Computed values

* SiO2/Si(001), Si dangling bond (backed by three Si, a centre of the Pb family) near the interface, 1.0 Å into the Si from interface 1, Fermi level at the VBM of Si, against H2 molecules: HISS (remark: one site in one model; not checked against measurements) E^f (q = +1), H-passivated site as reference 1.52 eV, E^f (q = 0), H-passivated site as reference 1.28 eV, E^f (q = -1), H-passivated site as reference 2.38 eV
* N_2O≡Si dangling bond near the Si(001)/Si4O5N2 interface, 1.9 Å inside amorphous Si4O5N2 from interface 1, EF set at EV of Si, exchange with H2 molecules: HISS (remark: one site in one model; not checked against measurements) E^f (q = +1), H-passivated site as reference 0.62 eV, E^f (q = 0), H-passivated site as reference 1.91 eV, E^f (q = -1), H-passivated site as reference 3.89 eV
* O dangling bond (backed by one Hf) near the interface of amorphous HfO2 on monolayer WS2, 2.0 Å into the amorphous HfO2 from interface 1, Fermi level at the VBM of monolayer WS2, against H2 molecules: HSE06+D3(BJ) (remark: one site in one model; not checked against measurements) E^f (q = +1), H-passivated site as reference 2.58 eV, E^f (q = 0), H-passivated site as reference 3.06 eV, E^f (q = -1), H-passivated site as reference 3.46 eV
* N dangling bond (backed by three Si) near the interface of Si3N4 on Si(111), 5.1 Å inside amorphous Si3N4 from interface 1, EF set at EV of Si, exchange with H2 molecules: r2SCAN meta-GGA (remark: one site in one model; not checked against measurements) E^f (q = -1), H-passivated site as reference 0.84 eV
* near-interface Si dangling bond backed by three N, Si3N4 on the polar faces of GaN, 5.1 Å into the amorphous Si3N4 from interface 2, the N face, (000-1), of GaN against Si3N4, Fermi level at the VBM of GaN, against H2 molecules: HISS (remark: one site in one model; not checked against measurements) E^f (q = +1), H-passivated site as reference -0.09 eV, E^f (q = 0), H-passivated site as reference 1.83 eV, E^f (q = -1), H-passivated site as reference 5.31 eV
* an N dangling bond (backed by three Ga) near the interface of Si3N4 on the polar faces of Al0.25Ga0.75N, 1.0 Å into the Al0.25Ga0.75N from interface 2, the N face, (000-1), of Al0.25Ga0.75N against Si3N4, Fermi level at the VBM of Al0.25Ga0.75N, against H2 molecules: HSE06 hybrid DFT (remark: one site in one model; not checked against measurements) E^f (q = 0), H-passivated site as reference 2.47 eV, E^f (q = -1), H-passivated site as reference 4.05 eV
* a Ge dangling bond (backed by three Ge) near the interface of Al2O3 on Ge(001), 0.5 Å into the Ge from interface 2, the lower (001) face of Ge against Al2O3, Fermi level at the VBM of Ge, against H2 molecules: r2SCAN meta-GGA (remark: one site in one model; not checked against measurements) E^f (q = 0), H-passivated site as reference 0.67 eV, E^f (q = -1), H-passivated site as reference 0.55 eV
* N DB with three Ga back bonds near the Al2O3/(0001) GaN interface, within the GaN layer, 1.2 Å from interface 2, where its N-polar (000-1) surface meets Al2O3, EF at the GaN VB edge, molecular H2 reference state: r2SCAN meta-GGA (remark: one site in one model; not checked against measurements) E^f (q = 0), H-passivated site as reference 2.42 eV, E^f (q = -1), H-passivated site as reference 3.17 eV